Simulation summary

r2SCAN meta-GGA predicts that a (101) slab of tetragonal Zn₂SiSe₄ in I-42m, tetragonal has a surface energy γ of 0.3 J m-2.

r2SCAN meta-GGA predicts that a (20-1) slab of monoclinic Ta₁₂MoO₃₃ in C2, monoclinic (remark: may be polar) has a surface energy γ of 1.2 J m-2.

r2SCAN meta-GGA gives the (10-14) surface of Al4SiCN4 in R3m (remark: may be polar) a surface energy γ of 3.1 J m-2.

r²SCAN+D4 predicts that a (101) slab of tetragonal BiCdO₂I in P4mm, tetragonal has a surface energy γ of 0.5 J m-2.

DFT (PBEsol) predicts that the (21-31) surface of Sc15VRu8OsPt7 in R3m has a surface energy γ of 2.1 J m-2.

r²SCAN+rVV10 predicts that a (20-1) slab of monoclinic TaOBr₃ in C2/m, monoclinic has a surface energy γ of 0.1 J m-2.

r2SCAN meta-GGA predicts that the (010) surface of MnFe in Pmma has a surface energy γ of 1.9 J m-2.

r2SCAN meta-GGA predicts that a (10-11) slab of trigonal Hf₂TaW₃ in P-3m1, trigonal has a surface energy γ of 2.6 J m-2.

r2SCAN meta-GGA predicts that the (001) surface of Rh2O3 in Pbcn has a surface energy γ of 1.9 J m-2.

r²SCAN+rVV10 gives the (001) surface of NiRhBi4 in P21/c (no spin) a surface energy γ of 0.8 J m-2.

DFT (PBEsol) predicts that a (101) slab of orthorhombic Na₂O₂ in Cmce, orthorhombic has a surface energy γ of 0.5 J m-2.

r2SCAN meta-GGA predicts that a (010) slab of monoclinic RhSiAsP in P2₁, monoclinic (remark: may be polar) has a surface energy γ of 1.2 J m-2.